{"formula": "Se6 Ta1 Te2 W3", "sg": "P-6m2, no. 187", "case": "neutral W monovacancy (VW) (next to 6 Se), 36-atom supercell, elemental reference states", "xc": "PET-OMAD-S (machine-learned potential)", "remark": "doubtful: it includes the strain energy of another functional's geometry", "E_form [eV]": 4.0}
{"formula": "BaSr4Ca4", "sg": "I4/mmm", "case": "neutral N interstitial, 27-atom cell, from the pure elements", "xc": "DFT-HSE06", "remark": "doubtful: it includes the strain energy of another functional's geometry", "E_form [eV]": -1.5}
{"formula": "La2Rh3Co2B4", "sg": "Fmmm", "case": "neutral B-on-Co antisite, 33-atom cell, from the pure elements", "xc": "DFT-HSE06", "remark": "doubtful: it includes the strain energy of another functional's geometry", "E_form [eV]": 1.7}
{"formula": "Ir5 Sc4 Y1", "sg": "P4/mmm, no. 123", "case": "neutral Sc monovacancy (VSc) (14-fold site), 40-atom supercell, elemental reference states", "xc": "PET-OMAD-S (machine-learned potential)", "E_form [eV]": 4.6}